r²SCAN run on La₃N₆V₂ (space group I4/mmm) finished: elastic shear modulus = 87 GPa, elastic modulus (E) = 222 GPa
r²SCAN run on MoO₁₂Y₆ (space group R3̄), (213̄1) facet finished: γ_surf = 0.95 J m⁻²
r²SCAN run on Ba₃NiO₉Ta₂ (space group P3̄m1) finished: bulk modulus B = 154 GPa
r²SCAN+rVV10 run on GeLiMgNa (space group F4̄3m), (331) facet finished: γ_surf = 0.72 J m⁻²